Calculated properties

PBEsol + Landauer transport predicts that N at the Σ7 (0001) twist grain boundary in hcp Ru (interstitial, 2.26 solute atoms per nm²) (remark: the same calculation in r2SCAN missed its lab check on pure metals' clean boundaries; the solute changed the boundary's structure; may not be converged) has a specific resistance added to the clean boundary's of -0.034 fΩ m², a specific resistance of 0.591 fΩ m², a mean electron reflection probability of 49.8 % and a Landauer conductance per area of 0.8418 ×10¹⁵ S/m².
ωB97M-V//ωB97X-D3(BJ) predicts that gaseous YCl3(AsH3) (name: (arsine)trichloroyttrium) has a Y 4d share of the extra electron's orbital in the relaxed anion of 35 %, a Y 5s share of the extra electron's orbital in the relaxed anion of 24 %, a H 1s share of the extra electron's orbital in the relaxed anion of 10 %, a As 4p share of the extra electron's orbital in the relaxed anion of 6 %, a share of the extra electron's orbital in the relaxed anion that lies outside the free atoms' occupied shells of 23 % and a root-mean-square radius of the extra electron's orbital in the relaxed anion of 2.4 Å.
ωB97M-V/SMD//B3LYP-D4 with no outer waters predicts that aqueous [Ca(C2H4O7P2)(H2O)4]²⁻ (distorted pentagonal bipyramidal, singlet, ligand bound by 3 phosphoryl O, protonated at alcohol O; ligand, in any protonation state: 1-hydroxyethane-1,1-diphosphonate) has a lowest Wiberg bond order from Ca to the ligand's phosphoryl O of 0.04, a highest Wiberg bond order from Ca to the ligand's phosphoryl O of 0.08, a lowest Wiberg bond order from Ca to water of 0.05 and a highest Wiberg bond order from Ca to water of 0.06.
r²SCAN predicts that an O atom (bonded to 1 In, 1 Ga and 1 Zn; 3.68 Å from the defect) at interstitial H (charge -1; as H on metal; nearest metals In at 1.8 Å, Zn at 2.7 Å, Zn at 2.7 Å, Ga at 2.9 Å and Ga at 3.3 Å) in low-density a-InGaZnO₄ model with ρ = 5.24 g·cm⁻³ (remark: such values missed their lab check; a learned potential made the glass; usually not the lowest form at this charge) has a quadrupole coupling C_Q of ¹⁷O of 5.53 MHz and a field-gradient asymmetry η of 0.55.
r²SCAN predicts that a Ni substitutional on Al (NiAl) in Al₃Zr (zirconium trialuminide) (I4/mmm, #139) (Al on 4c sites, Al3Zr prototype (D0_23)) has a relaxation volume (200-site supercell) of -4.6 Å³, a distance from the defect atom to the nearest Al atom of 2.69 Å and a Bader charge of the Ni defect atom of -1.21 e.
PBEsol gives Mo (Im-3m) (in shear on (123) along [11-1], other stresses relaxed) a true shear stress (at 21% shear strain) of 18.0 GPa, a true shear stress (at 24.5% shear strain) of 18.4 GPa, a true shear stress (at 26.2% shear strain) of 18.2 GPa and a true shear stress (at 28% shear strain) of 17.3 GPa.
HSE06 predicts that a B substitutional on C (BC) in 3C-silicon carbide (ground-state configuration in each charge state) (remark: the spin is unsure; not checked against measurements) has a lowest principal value of the elastic dipole (positive if it expands the crystal) (charge +1, Fermi level at the valence band top) of 3.8 eV, a middle principal value of the elastic dipole (positive if it expands the crystal) (charge +1, Fermi level at the valence band top) of 3.8 eV and a highest principal value of the elastic dipole (positive if it expands the crystal) (charge +1, Fermi level at the valence band top) of 12.8 eV.
transition-state theory on HSE06-D3(BJ)//r2SCAN+rVV10 gives the reaction [C2H5S]* + Hf(NMe2)4 → NMe2* + [C2H5S]Hf(NMe2)3 (Hf(NMe2)4 = tetrakis(dimethylamido)hafnium) at a full inhibitor layer of ethanethiol (bound by EtSH + OH* → C2H5S* + H2O; 3.3 per nm²) on amorphous HfO₂ film surface with an areal OH density of 6.7/nm² (surface cell area 1.19 nm², p = 10 Pa) (remark: not checked against measurements; from a constrained structure, not a true saddle; in the adsorbed product the ligand only bridges to the surface; one patch of a glass that a learned potential made; the products lie above the transition state; with estimated vibrations) a log10 of the net rate per site in s⁻¹, ignoring competing reactions (150 °C) of -7.6, a log10 of the net rate per site in s⁻¹, ignoring competing reactions (250 °C) of -7.6 and a log10 of the net rate per site in s⁻¹, ignoring competing reactions (350 °C) of -7.6.
LAK on r2SCAN geometries predicts that β-Ga2O3 (C2/m) with Ti on 4.17% of the Ga sites (1.6×10²¹ cm⁻³) (periodic array of neutral dopants, site beside 6 O, at the undoped r2SCAN lattice, site symmetry m, no spin-orbit coupling) (remark: not checked against measurements; dopant states pin the Fermi level, so the carrier count is an estimate) has a mean energy of the minority-spin Ti d level in the conduction band (above the valence band edge) of 5.65 eV, a bottom of the minority-spin Ti d level in the conduction band (above the valence band edge) of 5.21 eV, a top of the minority-spin Ti d level in the conduction band (above the valence band edge) of 6.30 eV, a filling of the minority-spin Ti d level in the conduction band of 0.0 % and a share on Ti of the minority-spin Ti d level in the conduction band of 73 %.
PBEsol ΔSCF on r2SCAN+rVV10 geometries predicts that a Se atom (in Cl2HHfSe; bonded to H and Hf; accepting an H bond from O) of the adsorbed product of the step O-HfCl3* + H2Se → O-HfCl2(SeH)* + HCl (earlier: HfCl4 binds at O-H and loses Cl as HCl) on α-cristobalite SiO₂ (101) with silanol number αOH = 4.9 nm⁻² (single silanols) (0.61 nm⁻² coverage) (remark: its lab check passed, but had no case like this; its calibration, in a metal, may not carry over; the product may have lower forms) has a core-level Se 3d5/2 binding energy (from the vacuum level of the adsorbate-free surface, calibrated to one measured line) of 60.14 eV.
HSE06 + one-dimensional multiphonon theory predicts that a Sb substitutional on N (SbN) in β-silicon nitride (N site type: 3 × Si at mean 1.74 Å, spin polarization 0 μB at q = +2 and 1 μB at q = +1, metastable minimum used for q = +2) (remark: it has rearranged away from the named sites; one charge is never the lowest (negative U); depends on where the coupling is taken; such values missed their lab check badly, and real capture can be far faster) has a direct multiphonon capture cross-section at 300 K (hole capture at charge +1) of 7.1e-20 cm², a direct multiphonon capture cross-section at 150 K (hole capture at charge +1) of 3.2e-21 cm², a direct multiphonon capture cross-section at 450 K (hole capture at charge +1) of 3.6e-19 cm², a direct multiphonon capture coefficient at 300 K (hole capture at charge +1) of 8.2e-13 cm³/s and an activation energy of the capture cross-section near 300 K (hole capture at charge +1) of 0.11 eV.
ωB97M-V/SMD//B3LYP-D4 with no outer waters predicts that aqueous-phase [Mn(OH)₂(H₂O)₄]+ (octahedrally coordinated, four unpaired electrons, S = 2) has a HOMO energy of -10.356 eV, a LUMO energy (may be a diffuse state) of -0.644 eV, a continuum solvation energy of -346.1 kJ/mol and a dipole moment (about the center of mass) of 4.87 D.